Q: What does Boltzmann equation in r2SCAN+rVV10 give for rhombohedral Tl<sub>3</sub>AsSe<sub>3</sub> (R3m)?
A: The r2SCAN Boltzmann-equation mean phonon linewidth relative to frequency at 300 K is 11.76 %.